We ran DFT-PBEsol on NbW in R-3m and found that its formation energy per atom is 0.43 eV atom⁻¹. When SrSnZr2O6 in Pmm2 is calculated with DFT-PBEsol, the me* is 0.74 mₑ.